DFT results

Compound  System  Method  Remark  Gallium-69 contact hyperfine constant [MHz]  ⁶⁹Ga anisotropic hyperfine parameter b (A∥ = a + 2b) [MHz]
α-gallium nitride  pair made of a substitutional F impurity at the N site and a substitutional Mn impurity at the Ga site (F_N–Mn_Ga), charge +2, spin 2, about Cs symmetry, nucleus: Ga with 4 N at 1.93 to 1.97 Å, 3.02 Å from the atom with the most spin, mean of 2 alike  HSE06  the isotropic part lacks core polarization  12.4  1.14